Cs₂H₂FBr₃ in Fmm2, No. 42 was studied in HSE06, where its ρ equals 3.257 g/cm^3, its ⟨dNN⟩ equals 2.058 Å, its lattice parameter a equals 9.229 Å, its b lattice parameter equals 10.69 Å, its unit cell dimension c equals 10.88 Å and its avg. 1NN shell distance (Br site) equals 1.825 Å.
Within r2SCAN, ordered PbSnTe₁.₅Se₀.₅ in Cm, No. 8 is found to have a ρ of 7.154 g/cm^3, a ⟨dNN⟩ of 3.089 Å, a lattice parameter a of 15.01 Å, a b lattice parameter of 4.494 Å, a unit cell dimension c of 7.789 Å and an interaxial angle β in the conventional cell of 100.2 °.
AgZnCl₃ in Cmc2₁, No. 36 was studied in rVV10, where its ρ equals 3.802 g/cm^3, its ⟨dNN⟩ equals 2.368 Å, its lattice parameter a equals 3.798 Å, its b lattice parameter equals 20.21 Å, its unit cell dimension c equals 6.364 Å and its Ag-site bond length averaged over the 5 nearest neighbours equals 2.722 Å.
Sr₂RhGaN in P4/mmm, No. 123 was studied in r2SCAN, where its ρ equals 5.412 g/cm^3, its ⟨dNN⟩ equals 2.502 Å, its lattice parameter a equals 5.406 Å, its unit cell dimension c equals 3.799 Å and its Rh-site bond length averaged over the 2 nearest neighbours equals 1.899 Å.
Within r2SCAN, WRh₅ in P-62m, No. 189 is found to have a ρ of 13.85 g/cm^3, a ⟨dNN⟩ of 2.679 Å, a lattice parameter a of 4.719 Å, a unit cell dimension c of 4.340 Å and a Rh-site bond length averaged over the 12 nearest neighbours of 2.702 Å.
MnGa in Pm-3m, No. 221 was studied in r2SCAN, where its ρ equals 7.267 g/cm^3, its ⟨dNN⟩ equals 2.645 Å, its lattice parameter a equals 3.054 Å and its Mn-site bond length averaged over the 8 nearest neighbours equals 2.645 Å.
Within r2SCAN, TaCo₂Al in P4/mmm, No. 123 is found to have a ρ of 10.76 g/cm^3, a ⟨dNN⟩ of 2.503 Å, a lattice parameter a of 2.779 Å, a unit cell dimension c of 6.506 Å and a Co-site bond length averaged over the 13 nearest neighbours of 2.653 Å.
HfSeS in P-3m1, No. 164 ((2+2) SL) was studied in r2SCAN+D3(BJ), where its ρ equals 6.783 g/cm^3, its ⟨dNN⟩ equals 2.577 Å, its lattice parameter a equals 3.683 Å, its unit cell dimension c equals 12.07 Å, its mean interatomic distance between sulfur and its 3 nearest neighbouring atoms equals 2.535 Å and its mean interatomic distance between selenium and its 3 nearest neighbouring atoms equals 2.661 Å. In experiments on HfSeS (CdI2 type, P-3m1), a = 3.682 Å.
Within r2SCAN, MgPt₂Ga in P4/mmm, No. 123 is found to have a ρ of 13.47 g/cm^3, a ⟨dNN⟩ of 2.720 Å, a lattice parameter a of 4.061 Å, a unit cell dimension c of 3.620 Å and a Ga-site bond length averaged over the 12 nearest neighbours of 2.771 Å.
Within r2SCAN, LaCuAuAg in R3m, No. 160 is found to have a ρ of 9.690 g/cm^3, a ⟨dNN⟩ of 2.781 Å, a lattice parameter a of 4.561 Å, a unit cell dimension c of 14.48 Å and a Cu-site bond length averaged over the 10 nearest neighbours of 2.934 Å.
Within r2SCAN, magnesium metagermanate in C2/m, No. 12 is found to have a ρ of 4.451 g/cm^3, a ⟨dNN⟩ of 1.801 Å, a lattice parameter a of 12.60 Å, a b lattice parameter of 3.030 Å, a unit cell dimension c of 5.794 Å and an interaxial angle β in the conventional cell of 102.0 °. Experiment gives MgGeO3 (ilmenite, R-3) a density of 4.97 g/cm³.
V₂Cu₅Pd in C222, No. 21 was studied in r2SCAN (remark: not the ground state), where its ρ equals 8.558 g/cm^3, its ⟨dNN⟩ equals 2.575 Å, its lattice parameter a equals 5.197 Å, its b lattice parameter equals 7.544 Å, its unit cell dimension c equals 5.207 Å and its mean interatomic distance between palladium and its 12 nearest neighbouring atoms equals 2.632 Å.
Mo2CuC in P63/mmc was studied in r2SCAN, where its ρ equals 8.664 g/cm^3, its ⟨dNN⟩ equals 2.244 Å, its lattice parameter a equals 3.064 Å, its unit cell dimension c equals 12.61 Å and its Mo-site bond length averaged over the 3 nearest neighbours equals 2.094 Å.
Ta₄TiCN₄ in P3m1, No. 156 was studied in r2SCAN, where its ρ equals 12.98 g/cm^3, its ⟨dNN⟩ equals 2.201 Å, its lattice parameter a equals 2.953 Å, its unit cell dimension c equals 14.23 Å and its Ti-site bond length averaged over the 6 nearest neighbours equals 2.211 Å.
aluminum monoselenide in R-3m, No. 166 was studied in HSE06+D3, where its ρ equals 3.453 g/cm^3, its ⟨dNN⟩ equals 2.444 Å, its lattice parameter a equals 3.749 Å, its unit cell dimension c equals 25.12 Å and its avg. 1NN shell distance (Al site) equals 2.444 Å.
Al₃RhGa₂ in Immm, No. 71 was studied in r2SCAN, where its ρ equals 5.619 g/cm^3, its ⟨dNN⟩ equals 2.571 Å, its lattice parameter a equals 2.844 Å, its b lattice parameter equals 4.212 Å, its unit cell dimension c equals 15.95 Å and its avg. 1NN shell distance (Al site) equals 3.044 Å.